Calculated properties

Within DFT-r2SCAN, an O atom (bonded to 1 Ga and 3 Zn; 2.55 Å from the defect) at an O vacancy (charge 0; the missing O was bonded to 1 Ga and 3 Zn; nearest metals Ga at 1.4 Å, Zn at 1.6 Å, Zn at 2.2 Å, Zn at 2.3 Å and Zn at 3.2 Å) in amorphous Ga-Zn oxide (Ga:Zn = 1:2) (remark: not checked against measurements; a learned potential made the glass; with the core hole its sign may differ) is found to have an initial-state oxygen 1s core-electron binding energy minus its mean value in the film without defects of 0.12 eV and an initial-state oxygen 1s core-electron binding energy minus that of the same atom without the defect of 0.11 eV. Within DFT-r2SCAN, an O atom (bonded to 2 Ga and 1 Zn; to 1 In, 2 Ga and 1 Zn without the defect; 2.68 Å from the defect) at an O vacancy (charge +2; the missing O was bonded to 1 In and 2 Ga; nearest metals Ga at 2.1 Å, Ga at 2.3 Å, In at 3.2 Å, In at 3.4 Å and Ga at 3.5 Å) in amorphous In-Ga-Zn oxide (In:Ga:Zn = 1:2:1) (remark: not checked against measurements; a learned potential made the glass; the structure isn't a minimum in HSE06; includes a lasting rearrangement of the glass; without the cell's charged background, about 0.2 eV higher per unit of positive charge; with the core hole its sign may differ) is found to have an initial-state oxygen 1s core-electron binding energy minus its mean value in the film without defects of 0.41 eV and an initial-state oxygen 1s core-electron binding energy minus that of the same atom without the defect of 0.27 eV. An O atom (bonded to 4 Zn; to 3 Zn without the defect; 2.50 Å from the defect) at an O vacancy holding two H (charge 0; as two H on metals; the missing O was bonded to 1 Ga and 2 Zn; nearest metals Ga at 1.8 Å, Zn at 2.0 Å, Zn at 2.1 Å, Zn at 2.8 Å and Zn at 3.7 Å) in Ga-Zn-O in the amorphous phase (Ga:Zn at. ratio 1:1) was studied in DFT-r2SCAN (remark: not checked against measurements; a learned potential made the glass; with the core hole its sign may differ), where its initial-state oxygen 1s core-electron binding energy minus its mean value in the film without defects equals -0.63 eV and its initial-state oxygen 1s core-electron binding energy minus that of the same atom without the defect equals 0.17 eV. Within DFT-r2SCAN, an O atom (bonded to 3 In; 2.83 Å from the defect) at an O vacancy holding one H (charge -1; as H on metal; the missing O was bonded to 4 In; nearest metals In at 1.9 Å, In at 1.9 Å, In at 2.2 Å, In at 2.7 Å and In at 3.9 Å) in In-Ga-Zn oxide (amorphous, 4:1:1 metal atomic ratio) (remark: not checked against measurements; a learned potential made the glass; it may ionize in a larger cell; metals trap two of the electrons, and in HSE06 such forms are almost never as stable as charge +1; without the cell's charged background, about 0.2 eV higher per unit of positive charge; with the core hole its sign may differ) is found to have an initial-state oxygen 1s core-electron binding energy minus its mean value in the film without defects of -0.64 eV and an initial-state oxygen 1s core-electron binding energy minus that of the same atom without the defect of -0.12 eV. An O atom (bonded to 4 Ga; 2.98 Å from the defect) at interstitial H (charge -1; as H on metal; nearest metals Ga at 1.5 Å, Ga at 2.6 Å, Ga at 2.6 Å, Ga at 2.7 Å and Ga at 3.4 Å) in amorphous Ga2O3 was studied in DFT-r2SCAN (remark: not checked against measurements; a learned potential made the glass; usually not the lowest form at this charge; without the cell's charged background, about 0.2 eV higher per unit of positive charge; with the core hole its sign may differ), where its initial-state oxygen 1s core-electron binding energy minus its mean value in the film without defects equals -0.13 eV and its initial-state oxygen 1s core-electron binding energy minus that of the same atom without the defect equals 0.07 eV. Within DFT-r2SCAN, an O atom (bonded to 2 In and 2 Zn; 2.90 Å from the defect) at an O vacancy holding one H (charge +1; as H on metal; the missing O was bonded to 3 In and 1 Zn; nearest metals Zn at 1.9 Å, In at 2.1 Å, In at 2.2 Å, In at 2.8 Å and Zn at 3.0 Å) in amorphous In-Ga-Zn oxide (In:Ga:Zn = 5:1:3) (remark: not checked against measurements; a learned potential made the glass; without the cell's charged background, about 0.2 eV higher per unit of positive charge; with the core hole its sign may differ) is found to have an initial-state oxygen 1s core-electron binding energy minus its mean value in the film without defects of -0.36 eV and an initial-state oxygen 1s core-electron binding energy minus that of the same atom without the defect of 0.09 eV. An O atom (bonded to 2 In and 2 Zn; 2.59 Å from the defect) at interstitial H (charge -1; as H on metal; nearest metals Zn at 1.7 Å, Zn at 1.7 Å, Zn at 2.1 Å, In at 3.4 Å and Zn at 3.5 Å) in In-Zn-O in the amorphous phase (In:Zn at. ratio 1:1) was studied in DFT-r2SCAN (remark: not checked against measurements; a learned potential made the glass; usually not the lowest form at this charge; includes a lasting rearrangement of the glass; without the cell's charged background, about 0.2 eV higher per unit of positive charge; with the core hole its sign may differ), where its initial-state oxygen 1s core-electron binding energy minus its mean value in the film without defects equals -0.01 eV and its initial-state oxygen 1s core-electron binding energy minus that of the same atom without the defect equals 0.01 eV. An O atom (bonded to 1 In and 2 Ga; 2.76 Å from the defect) at an O vacancy holding one H (charge +1; as H on metal; the missing O was bonded to 2 In and 2 Ga; nearest metals Ga at 1.8 Å, In at 2.2 Å, Ga at 2.3 Å, In at 2.4 Å and Ga at 3.4 Å) in In-Ga-O in the amorphous phase (In:Ga at. ratio 2:1) was studied in DFT-r2SCAN (remark: not checked against measurements; a learned potential made the glass; the structure isn't a minimum in HSE06; without the cell's charged background, about 0.2 eV higher per unit of positive charge; with the core hole its sign may differ), where its initial-state oxygen 1s core-electron binding energy minus its mean value in the film without defects equals -0.30 eV and its initial-state oxygen 1s core-electron binding energy minus that of the same atom without the defect equals -0.02 eV. An O atom (neighbours Zn at 1.91 Å (which has 4 O), Ga at 1.93 Å (5 O), In at 2.06 Å (5 O); 3.18 Å from the defect) at an O vacancy with one H 2.3 Å away (charge -1; as H on metal; the missing O was bonded to 3 In and 1 Ga; the metals nearest to the vacant site are In at 1.9 Å, In at 1.9 Å, Ga at 2.1 Å, In at 2.6 Å and Ga at 3.6 Å) in amorphous-phase InGaZnO4 was studied in DFT-r2SCAN (remark: not checked against measurements; a learned potential made the glass; it may ionize in a larger cell; metals trap two of the electrons, and in HSE06 such forms are almost never as stable as charge +1; without the cell's charged background, about 0.2 eV higher per unit of positive charge; with the core hole its sign may differ), where its initial-state oxygen 1s core-electron binding energy minus its mean value in the film without defects equals -0.46 eV and its initial-state oxygen 1s core-electron binding energy minus that of the same atom without the defect equals 0.28 eV. Within DFT-r2SCAN, an O atom (bonded to 3 Ga; 2.56 Å from the defect) at an O vacancy holding one H (charge -1; as H on metal; the missing O was bonded to 4 Ga; nearest metals Ga at 1.4 Å, Ga at 1.8 Å, Ga at 2.3 Å, Ga at 2.5 Å and Ga at 3.3 Å) in amorphous In-Ga oxide (In:Ga = 1:5) (remark: not checked against measurements; a learned potential made the glass; it may ionize in a larger cell; metals trap two of the electrons, and in HSE06 such forms are almost never as stable as charge +1; without the cell's charged background, about 0.2 eV higher per unit of positive charge; with the core hole its sign may differ) is found to have an initial-state oxygen 1s core-electron binding energy minus its mean value in the film without defects of -0.53 eV and an initial-state oxygen 1s core-electron binding energy minus that of the same atom without the defect of -0.47 eV. An O atom (bonded to 3 Ga; 2.94 Å from the defect) at an O vacancy (charge 0; the missing O was bonded to 2 Ga and 1 Zn; nearest metals Ga at 1.4 Å, Ga at 1.6 Å, Zn at 2.3 Å, Ga at 2.8 Å and Ga at 3.2 Å) in Ga-Zn-O in the amorphous phase (Ga:Zn at. ratio 5:1) was studied in DFT-r2SCAN (remark: not checked against measurements; a learned potential made the glass; with the core hole its sign may differ), where its initial-state oxygen 1s core-electron binding energy minus its mean value in the film without defects equals 0.22 eV and its initial-state oxygen 1s core-electron binding energy minus that of the same atom without the defect equals -0.24 eV. An O atom (bonded to 2 In and 2 Zn; 2.71 Å from the defect) at interstitial H (charge -1; as H on metal; nearest metals Zn at 1.7 Å, Zn at 1.8 Å, Zn at 1.9 Å, Zn at 2.4 Å and Ga at 3.1 Å) in amorphous In-Ga-Zn oxide (In:Ga:Zn = 1:3:6) was studied in DFT-r2SCAN (remark: not checked against measurements; a learned potential made the glass; usually not the lowest form at this charge; includes a lasting rearrangement of the glass; without the cell's charged background, about 0.2 eV higher per unit of positive charge; with the core hole its sign may differ), where its initial-state oxygen 1s core-electron binding energy minus its mean value in the film without defects equals -0.56 eV and its initial-state oxygen 1s core-electron binding energy minus that of the same atom without the defect equals -0.22 eV. An O atom (bonded to 2 In and 2 Ga; 3.54 Å from the defect) at interstitial H (charge -1; as a hydroxyl; nearest metals Ga at 2.4 Å, Ga at 2.6 Å, Ga at 2.6 Å, In at 2.7 Å and In at 3.4 Å) in In-Ga-O in the amorphous phase (In:Ga at. ratio 1:1) was studied in DFT-r2SCAN (remark: not checked against measurements; a learned potential made the glass; metals trap two of the electrons, and in HSE06 such forms are almost never as stable as charge +1; without the cell's charged background, about 0.2 eV higher per unit of positive charge; with the core hole its sign may differ), where its initial-state oxygen 1s core-electron binding energy minus its mean value in the film without defects equals 0.24 eV and its initial-state oxygen 1s core-electron binding energy minus that of the same atom without the defect equals 0.07 eV. Within DFT-r2SCAN, an O atom (bonded to 1 In and 2 Ga; 3.03 Å from the defect) at interstitial H (charge -1; as H on metal; nearest metals Ga at 1.8 Å, In at 2.0 Å, In at 2.7 Å, Ga at 3.2 Å and In at 3.4 Å) in In-Ga-O in the amorphous phase (In:Ga at. ratio 1:2) (remark: not checked against measurements; a learned potential made the glass; usually not the lowest form at this charge; without the cell's charged background, about 0.2 eV higher per unit of positive charge; with the core hole its sign may differ) is found to have an initial-state oxygen 1s core-electron binding energy minus its mean value in the film without defects of 0.06 eV and an initial-state oxygen 1s core-electron binding energy minus that of the same atom without the defect of -0.17 eV. Within DFT-r2SCAN, an O atom (bonded to 1 In and 3 Zn; 2.97 Å from the defect) at an O vacancy holding one H (charge +1; as H on metal; the missing O was bonded to 2 In and 2 Zn; nearest metals Zn at 1.9 Å, In at 2.3 Å, Zn at 2.6 Å, In at 2.7 Å and Zn at 3.1 Å) in In-Zn-O in the amorphous phase (In:Zn at. ratio 1:2) (remark: not checked against measurements; a learned potential made the glass; without the cell's charged background, about 0.2 eV higher per unit of positive charge; with the core hole its sign may differ) is found to have an initial-state oxygen 1s core-electron binding energy minus its mean value in the film without defects of 0.24 eV and an initial-state oxygen 1s core-electron binding energy minus that of the same atom without the defect of 0.26 eV. Within DFT-r2SCAN, an O atom (bonded to 3 Ga; 3.80 Å from the defect) at interstitial H (charge +1; as a hydroxyl; nearest metals Ga at 2.2 Å, Ga at 2.4 Å, Ga at 2.6 Å, Ga at 3.1 Å and Zn at 3.3 Å) in Ga-Zn-O in the amorphous phase (Ga:Zn at. ratio 2:1) (remark: not checked against measurements; a learned potential made the glass; without the cell's charged background, about 0.2 eV higher per unit of positive charge; with the core hole its sign may differ) is found to have an initial-state oxygen 1s core-electron binding energy minus its mean value in the film without defects of 0.26 eV and an initial-state oxygen 1s core-electron binding energy minus that of the same atom without the defect of -0.04 eV.